Calculated properties

RPBE predicts that potassium lanthanum tantalum oxide (KLa$_2$TaO$_6$) [P4mm] (remark: doubtful) has a harmonic average of the effective mass of holes over crystal directions of 3.230 m₀.
PBE predicts that HfSnSO [P3m1] (remark: doubtful: it includes the strain energy of another functional's geometry) has an enthalpy of formation of -1.39 eV/atom.
PBE gives Sn$_2$GeSiO$_8$ [Pm] ((001) biaxial strain, ε = +1%) an electron band mass of 0.21 m₀.
PBEsol predicts that zinc-blende ZnSe ((001) biaxial strain, ε = -3%) has a wavenumber of the lowest-lying optical phonon at the Brillouin zone centre (negative if imaginary) of 216.2 1/cm.
PBE+D3(BJ) predicts that WMoSe3Te [P3m1] (at 1.5 GPa) has a ΔV/V$_0$ of -2.665 %.
PBE+D4 predicts that mercury bismuth chloride (Hg$_2$BiCl) [R3m] has a N(E) within ~0.2 eV of E$_F$ of 0.202 states/eV per atom.
EAM (force field) predicts that intermetallic TiW [Cmmm] ((001) biaxial strain, ε = -1%) has a cell volume per atom of 16.6 Å3/atom.
When AlSb (F-43m) is measured, the shear modulus is 31.1 GPa (zincblende, isotropic polycrystal average) and the Young's modulus is 83 GPa (polycrystal, 298 K). RPBE predicts that zinc-blende AlSb has a Hill-averaged shear modulus G$_H$ of 30.57 GPa, a Hill-averaged Young's modulus of 75.61 GPa and a ΔE relative to the WZ phase of -7.97 meV per atom.